Simulation summary

[r²SCAN+rVV10] triclinic PdSeBr2 [P-1, triclinic]: density = 5.64 g/cm³, energy above competing phases = 8 meV/atom, cohesive energy = 2.87 eV/atom